Computed values

Co2W4C (No. 227) by GGA-PBE -> largest spin moment on one atom 0.000 μB
Sr3V2O8 (R-3m) by PBE+U -> largest spin moment on one atom 0.000 μB
MnCoBr4, two-dimensional crystal by optB86b-vdW -> largest spin moment on one atom 4.293 μB
VFeP2S6 (C2), at 3 GPa by HSE -> largest spin moment on one atom 3.416 μB
Ge2VSbS5 (No. 156) by r2SCAN+rVV10 -> largest spin moment on one atom 2.090 μB
cubic double perovskite FeCoLa2O6 by GGA-PBE -> largest spin moment on one atom 3.592 μB
Cr2KF7 (No. 65) by r²SCAN -> largest spin moment on one atom 2.840 μB
Mn2ZnO4 (No. 88) by GGA-PBEsol (remark: not the ground state) -> largest spin moment on one atom 3.614 μB